Calculated properties

MgHg4S2Se3 (space group R3m), -0.75% biaxial strain in the (0001) plane; r2SCAN meta-GGA; relative change in the (0001) interplanar spacing: 0.678 %